Computed values

harmonic transition-state theory on optB88-vdW//rev-vdW-DF2 predicts that the reaction CH3OH* → CH2OH* + H* on Mo/Si-terminated tetragonal MoSi2(110) (remark: the same calculation in rev-vdW-DF2 missed its lab check on barriers; the barrier may be too low, as DFT didn't follow the whole path) has a log10(k1/s⁻¹), forward step, T = 200 °C of -0.2, a log10(k1/s⁻¹), forward step, T = 300 °C of 2.1, a log10(k1/s⁻¹), forward step, T = 400 °C of 3.6, a log10 kb (s⁻¹ per site, unit coverages) at 300 °C of 5.5 and a log10 of the reaction probability per gas-surface collision at 300 °C of -6.7.
ωB97X-D3(BJ) gives the transition state of the gas-phase protolysis TiF4 + CH3SH → Ti(CH3S)F3 + HF (singlet path) an imaginary-mode wavenumber (magnitude) of 615 cm^-1 and a sum of Hirshfeld atomic charges Σq over the fragment from reactant 1 of -0.18 e.
RPBE on rescaled rev-vdW-DF2 geometries predicts that subsurface interstitial F under the Ni/Si-terminated NiSi(010) surface (axes b < a < c, 1.7 F atoms/nm², most stable site 2.15 to 4.3 Å deep) (remark: the same calculation in rev-vdW-DF2 missed its lab check on pure metals) has an energy of absorption per F atom from HF gas, releasing ½ H₂ gas (negative for exothermic uptake) of 3.16 eV and an E_rel with respect to F_ads of 4.54 eV.
binary-encounter-Bethe (BEB) theory on G0W0 levels//ωB97X-D3(BJ) gives gaseous GaH2(SiMe3) (name: dihydrido(trimethylsilyl)gallium) (remark: not checked against measurements) a rate coefficient for ionization by electron impact (Maxwell–Boltzmann distribution, k_BT_e = 2 eV) of 5.3e-16 m³/s, a rate coefficient for ionization by electron impact (Maxwell–Boltzmann distribution, k_BT_e = 3 eV) of 4.2e-15 m³/s, a rate coefficient for ionization by electron impact (Maxwell–Boltzmann distribution, k_BT_e = 5 eV) of 2.6e-14 m³/s and a rate coefficient for ionization by electron impact (Maxwell–Boltzmann distribution, k_BT_e = 10 eV) of 1.3e-13 m³/s.
HSE06 on r2SCAN geometries gives an O atom (bonded to 3 In and 1 Zn at 1.92 to 2.22 Å) in a-In-Zn-O (cation ratio In:Zn = 5:1) (quenched structure 4, no defects) (remark: such values missed their lab check; a learned potential made the glass) an oxygen-17 quadrupolar coupling C_Q of -2.18 MHz.
ωB97X-D3(BJ) predicts that the product complex of the gas-phase ligand exchange MoCp2Cl2 + Al(CH3)3 → Mo(CH3)Cp2Cl + Al(CH3)2Cl (multiplicity = 1) (remark: spin-contaminated) has a ΔS(298 K, 1 bar) relative to separated reactants of -207.4 J/(mol K), an internuclear distance R(Cl–Al) of the additional bond between the two reactant fragments of 2.34 Å, a Mayer bond order of the additional Cl–Al bond between the two reactants of 0.57 and a sum of Hirshfeld atomic charges Σq over the fragment from reactant 1 of 0.26 e.
HSE06 on r2SCAN geometries gives a Zn atom (bonded to 4 O at 1.92 to 2.21 Å) in a-Ga-Zn-O (cation ratio Ga:Zn = 1:2) (quenched structure 3, no defects) (remark: such values missed their lab check; a learned potential made the glass) a QCC C_Q for Zn-67 of 28.0 MHz.
r2SCAN+rVV10//rev-vdW-DF2 gives RuCl₂(CO)₃(a) → RuCl₂(CO)₂(a) + CO(a) on aluminum-precovered ruthenium (0001) at 13.8 Al nm⁻² (surface cell area 1.02 nm²) (remark: the same calculation in rev-vdW-DF2 missed its lab check on clean surfaces' barriers; the surface itself rearranges; only an estimate, as no saddle converged) a transition-state energy relative to the gas-phase reactant of -2.56 eV and an ETS(covered) − ETS(clean), both relative to the gas phase of 2.66 eV.